{"compound": "AlInO3", "space_group": "No. 161", "system": "-1% equibiaxial strain in (0001)", "method": "SCAN+rVV10", "atomic volume [Å^3/atom]": 10.0}
{"compound": "FeHg2Al3Ga3", "space_group": "P-62m", "method": "DFT-r2SCAN", "remark": "doubtful", "atomic volume [Å^3/atom]": 17.4}
{"compound": "CdZn7S7Se", "space_group": "P3m1", "method": "DFT-PBEsol", "atomic volume [Å^3/atom]": 20.2}
{"compound": "HLiSe", "space_group": "No. 9", "method": "optB88-vdW", "atomic volume [Å^3/atom]": 18.5}
{"compound": "CaGe4O10Sr", "space_group": "No. 1", "method": "DFT-PBEsol", "atomic volume [Å^3/atom]": 11.7}
{"compound": "C4TaTi3", "space_group": "No. 221", "method": "PET-MAD-S 1.6 (machine-learned potential)", "atomic volume [Å^3/atom]": 10.5}
{"compound": "Ni7Pd2", "space_group": "No. 189", "method": "PET-OMat-S (machine-learned potential)", "atomic volume [Å^3/atom]": 12.1}
{"compound": "Ge6Ir7Y4", "space_group": "No. 229", "method": "PET-OMAD-S (machine-learned potential)", "atomic volume [Å^3/atom]": 16.8}
{"compound": "perovskite-type CMn4", "space_group": "No. 221", "system": "under uniaxial strain of +2.4% in the [001] direction", "method": "DFT-r2SCAN", "remark": "doubtful", "atomic volume [Å^3/atom]": 12.4}
{"compound": "BrCINPPb2", "space_group": "No. 6", "method": "DFT-r2SCAN", "atomic volume [Å^3/atom]": 29.4}
{"compound": "CuNb", "space_group": "No. 221", "method": "DFT (LDA)", "atomic volume [Å^3/atom]": 14.5}
{"compound": "CdS3Sn2", "space_group": "No. 65", "system": "Amm2 atomic arrangement", "method": "DFT-PBEsol", "atomic volume [Å^3/atom]": 22.3}